DFT results

Compound & Space group & Case & Functional & Remark & Result \\
\hline
AsCu2K4Sb & Amm2 & uniaxial [100] strain of -1% & PBEsol & - & calculated minimum direct energy gap 1.169 eV \\
O2V & Fmm2 & at the lattice parameters of TaO2 & r2SCAN+D3(BJ) & - & average nearest-neighbor distance ⟨dNN⟩ 2.019 angstrom; ⟨d⟩ from the V site to its 6 NNs 2.028 angstrom \\
CFe2V & Pna21 & - & r2SCAN & doubtful & magnetic moment per atom 0.86 Bohr magnetons per atom \\
Al2CdNi3 & P4/mmm & - & vdW-DF-C09 & - & electronic density of states near the Fermi level (within about 0.2 eV) 0.476 states/eV per atom \\
ordered Hf0.75Zr0.25O2 & P-4m2 & -3% biaxial strain parallel to (110) & GW (G0W0@PBE) & - & calculated Eg 5.69 eV \\
AsCoSc2 & Amm2 & -1.2% biaxial strain parallel to (010) & r2SCAN & - & cell volume per atom 17.1 Å3/atom \\
ZrPd6Ga & Cmmm & P4/mmm order & PBEsol & doubtful: it relaxed to a cell whose proportions differ from the given one's by over 8% & calculated Eg 0.00 eV \\
Hf5Si2N3 & R-3m & - & N12 & - & cell volume per atom 13.6 Å3/atom \\